Computed values

Task: estimate the r2SCAN + a Boltzmann size-effect model result for Au₂Be (I4/mmm) ((100) top surface, current in that plane and perpendicular to [010], single crystal with fully diffuse surfaces) (remark: not checked against measurements; its bulk resistivity comes from a calculation that missed its lab check).
Answer: square-wire resistivity at 295 K (5 nm wide) 23.6 μΩ cm, square-wire resistivity at 295 K (10 nm wide) 15.7 μΩ cm and square-wire resistivity at 295 K (20 nm wide) 11.8 μΩ cm

Task: estimate the PBEsol + a Boltzmann size-effect model result for AlB2-type TaB2 (P6/mmm) (averaged over orientations, single crystal with fully diffuse surfaces) (remark: not checked against measurements; its bulk resistivity comes from a calculation that missed its lab check).
Answer: square-wire resistivity at 295 K (5 nm wide) 20.6 μΩ cm, square-wire resistivity at 295 K (10 nm wide) 14.8 μΩ cm, square-wire resistivity at 295 K (20 nm wide) 11.9 μΩ cm and square-wire resistivity at 295 K (50 nm wide) 10.2 μΩ cm

Q: What does r2SCAN + a Boltzmann size-effect model give for Ti₂InC (P6₃/mmc) (averaged over orientations, single crystal with fully diffuse surfaces) (remark: not checked against measurements; its bulk resistivity comes from a calculation that missed its lab check)?
A: The square-wire resistivity at 295 K (5 nm wide) is 100 μΩ cm, the square-wire resistivity at 295 K (10 nm wide) is 59.8 μΩ cm, the square-wire resistivity at 295 K (20 nm wide) is 39.3 μΩ cm and the square-wire resistivity at 295 K (50 nm wide) is 27.2 μΩ cm.

Task: estimate the r2SCAN + a Boltzmann size-effect model result for CrB-type ZrAl (Cmcm) ((101) top surface, current in that plane and perpendicular to [10-1], single crystal with fully diffuse surfaces) (remark: not checked against measurements; its bulk resistivity comes from a calculation that missed its lab check).
Answer: square-wire resistivity at 295 K (5 nm wide) 101 μΩ cm, square-wire resistivity at 295 K (10 nm wide) 74.2 μΩ cm and square-wire resistivity at 295 K (20 nm wide) 61.4 μΩ cm